Computed values

compound, space group, system, method, remark, result
gaseous BCl2(StBu), -, name: (tert-butanethiolato)dichloroborane, ωB97M-V//ωB97X-D3(BJ), not checked against measurements, vertical ionization potential 9.59 eV; adiabatic ionization energy 9.11 eV; adiabatic electron affinity Eea 0.22 eV; first VDE of the corresponding monoanion 1.27 eV
gas-phase dissociation TiCp(NMe2)3 → TiCp(NMe2)2 + NMe2, -, -, PBE0-D3(BJ)//ωB97X-D3(BJ), not checked against measurements, energy required to break the bond at T = 0 K 2.62 eV
Rh (rhodium), "Fm-3m, cubic", "freestanding 1.21 nm thick membrane with (110) surface orientation, made, slab of 9 atomic layers, ordered O adlayer (9.8 atoms/nm²) on the top surface", DFT-r2SCAN, "this method missed its lab check on elements' work functions; magnetic here, unlike the bulk, perhaps spuriously", (Φ_top + Φ_bottom)/2 5.94 eV
LaCl3(10-10) slab, -, "reaction La(CH3)3* → La vacancy + La(CH3)3(g) at a top La atom (originally bonded to 8 Cl), cell area 1.96 nm²", ωB97M-V//r2SCAN+rVV10, not checked against measurements, energy change on desorption of the etch product 4.39 eV
"Hf0.5Zr0.5O2 in the polar orthorhombic Pca2_1 structure with Gd replacing 3.12% and Ga replacing 3.12% of the cations, charge-balanced by vacancies on 1.56% of the O sites", -, "fully relaxed at zero stress, one Hf15Zr15GdGaO63 special quasirandom structure, uniform switching path that exchanges the polar and spacer layers", DFT (LDA), the same calculation in r2SCAN+rVV10 missed its lab check; real films switch at far lower fields, "forward-switching intrinsic Ec, from the steepest gradient of the energy–polarization path 8.3 MV/cm; Ec,int from the path's maximum slope, backward direction 8.1 MV/cm"
gas-phase reaction SeHBr → Se + HBr, -, -, ωB97M(2)//PBE0-D3(BJ), not checked against measurements; the products need a change of spin, "ΔH‡ (298 K), one step 216.0 kJ/mol"
unsupported (010) nanosheet comprising 6 cationic layers of orthorhombic Pca21-HfO2, -, "polar axis [001], F-substituted surfaces, 1 O per 26 Å² on each face exchanged for 2 F apiece", r2SCAN+rVV10, not checked against measurements; the k-mesh can miss a band edge, "electron affinity E_vac − EC (bulk EC, avg. of both faces) 4.08 eV"
amorphous InGaZnO4 (a-InGaZnO4), -, "O atom (bonded to 1 In and 2 Ga; 3.04 Å from the defect) at interstitial H (charge -1; as H on metal; nearest metals Ga at 1.9 Å, In at 1.9 Å, Ga at 3.2 Å, Ga at 3.2 Å and Ga at 3.4 Å)", DFT-r2SCAN, "such values missed their lab check; a learned potential made the glass; usually not the lowest form at this charge; includes a lasting rearrangement of the glass; the sign means little, as η is near 1", ¹⁷O NMR quadrupolar coupling parameter C_Q -3.41 MHz; asymmetry ηQ of the quadrupole coupling tensor 0.98
the gas-phase dissociation MoCl4(OiPr) → MoCl4 + OiPr, -, -, B2GP-PLYP-D3(BJ)//ωB97X-D3(BJ), not checked against measurements, energy required to break the bond at T = 0 K 2.73 eV
the gas-phase dissociative electron attachment e⁻ + HfH2Cl → HfH2⁻ + Cl, -, -, ωB97M-V//ωB97X-D3(BJ), not checked against measurements, thermochemical onset at 0 K 4.86 eV
Si(100) 2×1 with both atoms of every dimer bearing one F, -, "etch step (*Si)SiF3 + H(g) → *Si• + SiHF3(g) (H• breaking the last Si-Si back bond; once the site has reacted with 2 F2), cell area 1.18 nm²", RPBE//r2SCAN+rVV10, not checked against measurements, "E_ads before reaction (negative = bound) 0.05 eV; ΔE_rxn (separated reactants → separated products) -2.62 eV; reaction energy to the adsorbed products, referenced to the separated reactants, excluding desorption -2.36 eV; energy to desorb the gaseous product -0.26 eV"
wz-ZnO with a cation-site Mg concentration of 4.17%, -, "zero stress, one Zn46Mg2O48 SQS supercell, best unconstrained minimum-energy path found for switching 48 f.u.", DFT-r2SCAN, not checked against measurements, energy barrier for polarization reversal 58.8 meV per formula unit
methylated silica glass (SiCOH) with equal numbers of methyl groups and Si atoms (simulation cell Si22C22O33H66), -, one HF molecule, transition-state theory on r2SCAN on r2SCAN+rVV10 geometries, "not checked against measurements; the glass is a bond-switching model; uncertain by an order of magnitude or more; a real film may be far more permeable; in some cells a lower path may be missing, or one of the path's saddles is unconfirmed, so the barrier may be too low, or the top is approximate, as no saddle converged", "base-10 logarithm of the dilute-gas permeability P in mol/(m s Pa) at 200 °C, median across 5 cells -14.6; base-10 logarithm of the dilute-gas permeability P in mol/(m s Pa) at 400 °C, median across 5 cells -14.6"
"tetragonal (P42/nmc) HfO2 with Al on 12.5% of the cation sites, Ce on 6.25% of the cation sites and compensating vacancies on 3.12% of the O sites", -, "stress-free, one quasi-random Hf26Al4Ce2O62 cell", r2SCAN+rVV10, "not checked against measurements; the tetragonal cell is distorted, and is tetragonal only on average", minimum pseudocubic lattice parameter 5.048 Å; intermediate pseudocubic lattice parameter 5.065 Å; length of the longest pseudocubic cell edge 5.190 Å
hexagonal lanthanum oxide, -, "vacant O site (Va_O), at the O site with 6 La neighbors (average distance 2.73 Å), spin moment 0 μB in the +2 charge state and 1 μB in the +1 charge state, with the +2 charge state in a metastable structure", DFT-r2SCAN, such values missed their lab check, emission linewidth at 0 K for electron capture by the +2 charge state 0.42 eV
the gas-phase dissociation La(OMe)⁺ → La⁺ + OCH3, -, -, ωB97M-V//ωB97X-D3(BJ), not checked against measurements; an atom's spin-orbit lowering may be too small, ΔE_diss(0 K) 5.13 eV
gas-phase formation of GeH3Cl and H2 from GeH4 and HCl by protonolysis, -, -, PW6B95-D3(BJ)//ωB97X-D3(BJ), the same calculation in ωB97M-V missed its lab check on activation energies, activation enthalpy ΔH‡ at 298 K for the singlet pathway from isolated reactants 160.7 kJ/mol
amorphous In-Zn oxide (In:Zn = 2:1), -, "In atom (bonded to 5 O; 3.27 Å from the defect) at interstitial H (charge +1; as a hydroxyl; nearest metals In at 2.4 Å, In at 2.7 Å, In at 2.8 Å, In at 2.9 Å and In at 3.3 Å)", DFT-r2SCAN, "such values missed their lab check, which had only other elements; a learned potential made the glass", quadrupole coupling constant C_Q of ¹¹⁵In -96 MHz; asymmetry ηQ of the quadrupole coupling tensor 0.81
Cu2O(100) with 5.6 bridging OH per nm² (a model of copper's native oxide), -, "tricarbonyl(trimethylenemethane)ruthenium adsorbed on a full inhibitor layer of acetic acid (bound by AcOH + OH* → C2H3O2* + H2O; 5.6 per nm²), less one molecule per cell,, 1.43 nm² cell", optB88-vdW//r2SCAN+rVV10, not checked against measurements, molecular adsorption energy (negative if bound) -0.86 eV
"indium zinc oxide (amorphous, 1 In per 2 Zn)", -, "H atom (neighbours Zn at 1.65 Å (which has 3 O), In at 1.86 Å (4 O); nearest O at 2.59 and 2.60 Å) at interstitial H (charge -1; as H on metal; nearest metals Zn at 1.6 Å, In at 1.9 Å, Zn at 2.7 Å, Zn at 2.8 Å and Zn at 2.8 Å)", HSE06 on r2SCAN geometries, "such values missed their lab check, which had only other elements; a learned potential made the glass; the structure isn't a minimum in HSE06; usually not the lowest form at this charge", nuclear quadrupole coupling constant C_Q of ²H 0.055 MHz; asymmetry ηQ of the quadrupole coupling tensor 0.63
YF2(H2O)-OY(OH)2(H2O) in water, -, "before any attack on the bond shown by the dash, its lowest tautomer has a proton moved", ωB97M-V/SMD//B3LYP-D4, -, Y(central)–O(leaving) Wiberg index 0.49; IAO-derived charge of the yttrium center 1.68 e; leaving O atom charge (IAO) -0.84 e; HOMO eigenvalue -10.547 eV; LUMO level (possibly a diffuse orbital) 0.451 eV
breakup of a free As(SiH3) molecule into atomic arsenic and SiH3⁻ on electron capture, -, -, CCSD(T)//ωB97X-D3(BJ), not checked against measurements, thermochemical onset at 0 K 0.93 eV
isolated neutral He–Hf diatomic system, -, "classical trajectories on the repulsive branch of the lowest potential curve found, at the stated c.m. energy", scalar-relativistic PBE0, not checked against measurements, momentum-transfer cross section at 100 eV 1.72 Å²; momentum-transfer cross section at 300 eV 0.888 Å²; momentum-transfer cross section at 1000 eV 0.381 Å²; momentum-transfer cross section at 3000 eV 0.154 Å²
the gas-phase reaction ZnMe(NHiPr) → ZnMe(NH2) + propene, -, -, CCSD(T)//PBE0-D3(BJ), not checked against measurements, "ΔH‡ (298 K), one step 264.8 kJ/mol"